Computed values

clean (100) surface of TiN, reaction [C2H5S]* + Mo(CO)6 → [C2H5S]Mo(CO)5* + CO at a full inhibitor layer of ethanethiol (bound by EtSH → C2H5S* + ½ H2; 5.0 per nm²), less one molecule per cell,, slab cell with a surface area of 1.78 nm² by r²SCAN+rVV10 (remark: not checked against measurements) => E_TS − E(separated reactants) 0.33 eV, E_a from the adsorbed state 1.05 eV
bare (0001) face of ruthenium, reaction [C4H9S]* + TaCl5 → Cl* + [C4H9S]TaCl4 at a full inhibitor layer of butanethiol (bound by BuSH → C4H9S* + ½ H2; 5.7 per nm²), slab cell with a surface area of 1.57 nm² by optB88-vdW//r²SCAN+rVV10 (remark: not checked against measurements; from a constrained structure, not a true saddle; the top may be a constrained point on the way into the layer) => E_TS − E(separated reactants) 1.52 eV